First-principles data

Task: estimate the rev-vdW-DF2 result for an adlayer of CO on W(110) (1.14 nm² cell).
Answer: work function (0.9 per nm²) 5.18 eV, mean Bader charge per adsorbate (0.9 per nm²) -1.06 e, work function (3.5 per nm²) 5.58 eV, mean Bader charge per adsorbate (3.5 per nm²) -1.09 e, work function (5.3 per nm²) 5.96 eV and mean Bader charge per adsorbate (5.3 per nm²) -0.72 e

Q: What does HSE06//r²SCAN+rVV10 give for the removal of one surface atom as SiCl2(g) on HCl-dosed-and-adsorbed Si(100)(2×1)-H (one H atop each dimer atom, 2.5 HCl taken up per nm²) (lateral cell area of 1.18 nm²) (remark: not checked against measurements; a rebuilt layer, which a real surface needn't reach; an upper bound)?
A: The removal energy (at the easiest site found, with any ligands taken from the surface) is 1.65 eV.

Task: estimate the r2SCAN result for interstitial N in a stack of amorphous Al2O3 between TiN(001) electrodes (1.7 Å from the electrode's outer plane at interface 1, 8.6×10¹³ per cm²) (remark: one site in one model; includes a wider rearrangement of the stack; another form of the defect shifts it differently; only its sign was checked against measurements).
Answer: shift of the electron barrier (positive if the effective work function rises) 0.50 eV

Q: What does transition-state theory on ωB97M-V//r²SCAN+rVV10 give for the reaction Mo(CO)5* + H2 → Mo(CO)5(H2) (which leaves the surface) on amorphous TiO2 with 4.1 OH per nm², carrying the product of Mo(CO)6 → Mo(CO)5* + CO (1.46 nm² cell, gas at 10 Pa) (remark: not checked against measurements; one patch of a glass that a learned potential made)?
A: The Arrhenius activation energy of the reaction from the adsorbed state (250 °C) is 0.72 eV, the log10 of the rate constant of the reaction from the adsorbed state in s⁻¹ (250 °C) is 4.5, the log10 of the reverse rate constant in s⁻¹ (250 °C) is 7.6, the Arrhenius activation energy of desorption of the gaseous product (250 °C) is 0.60 eV, the log10 of the rate constant of desorption of the gaseous product in s⁻¹ (250 °C) is 12.3 and the log10 of the reaction probability per collision (250 °C) is -8.1.

Task: estimate the r²SCAN+rVV10 result for the removal of one surface atom as NH3(g) on initially clean GaN(101̄0) with 3.0 adsorbed HF molecules per nm² (lateral cell area of 0.99 nm²) (remark: not checked against measurements; an upper bound).
Answer: removal energy (at the easiest site found, with any ligands taken from the surface) 6.21 eV

Task: estimate the r²SCAN+rVV10 result for a surface O atom (bonded to Si, and to Hf of the adsorbate; 0.3 Å below the adsorbate-free surface's top heavy atom) beside the adsorbed product of the step Hf-O-H* + LaCp3 → Hf-O-La(C5H5)2* + CpH (earlier: HfCl4 binds at O-H and loses Cl as HCl, then H2O replaces the grafted group's Cl with OH, releasing HCl (three times)) on α-cristobalite SiO₂(101) with 4.9 Q³ silanols/nm² (areal coverage of 0.61 per square nanometer) (remark: the product may have lower forms).
Answer: bond length O-Si 1.61 Å and bond length O-Hf (to the adsorbate) 1.94 Å

Q: What does rev-vdW-DF2 + harmonic transition-state theory give for inward diffusion of H at the Ni-terminated δ-Ni2Si(100) surface (axes b < a < c, 1.9 H atoms/nm², from its most stable site up to 2.15 Å deep to that 2.15 to 4.3 Å deep, no tunneling) (remark: not checked against measurements)?
A: The log10 of the rate constant in s⁻¹ (200 °C) is 6.9, the log10 of the rate constant in s⁻¹ (300 °C) is 8.0 and the log10 of the rate constant in s⁻¹ (400 °C) is 8.8.

Q: What does rev-vdW-DF2 give for CO(ads) on N-precovered Ru(0001) with an N areal density of 3.9 × 10^14 cm⁻² (simulation cell of 1.02 nm² in the surface plane) (remark: the search may have missed a lower arrangement of the layer)?
A: The shortest bond from adsorbate C to surface Ru is 1.90 Å and the C-O bond length within the adsorbate is 1.15 Å.

Task: estimate the r²SCAN + dilute-defect thermodynamics result for Si on W's site in W5Si3 (I4/mcm) (the 4b W site) (remark: not checked against measurements).
Answer: effective formation energy at low temperature (stoichiometric crystal) 1.70 eV

Q: What does ωB97X-D3(BJ) give for gaseous Si(OMe)2(OtBu)⁻ (singlet, anion of: (tert-butoxo)dimethoxosilicon)?
A: The shortest Si-O distance (center to ligand) is 1.721 Å, the longest Si-O distance (center to ligand) is 1.760 Å, the smallest O-Si-O angle is 94 degrees and the largest O-Si-O angle is 100 degrees.

Q: What does transition-state theory on rev-vdW-DF2//r²SCAN+rVV10 give for the reaction O-H* + O-Ta(NMe2)4* → (O)2Ta(NMe2)3* + HNMe2 (later ligand exchange; following O-H* + Ta(NMe2)5 → O-Ta(NMe2)4* + HNMe2; the grafted Ta is bonded to two O of the surface) on amorphous InGaZnO₄ surface with an OH density of 6.9 nm⁻² (1.16 nm² slab cell) (remark: r2SCAN+rVV10 missed its lab check on barriers; a higher saddle may lie on the way; one patch of a glass that a learned potential made; the products lie above the transition state)?
A: The log10 of the rate constant of crossing the barrier in s⁻¹ (100 °C) is 0.1, the log10 of the rate constant of crossing the barrier in s⁻¹ (200 °C) is 2.6, the log10 of the rate constant of crossing the barrier in s⁻¹ (300 °C) is 4.3 and the log10 of the rate constant of crossing the barrier in s⁻¹ (400 °C) is 5.4.

Q: What does rev-vdW-DF2 give for an adlayer of OH on Ru/Si-terminated CsCl-type RuSi(110) (0.97 nm² cell) (remark: at best metastable in rev-vdW-DF2; lies above a mixture of thinner and denser layers in rev-vdW-DF2)?
A: The work function (12.3 per nm²) is 4.57 eV and the mean Bader charge per adsorbate (12.3 per nm²) is -0.73 e.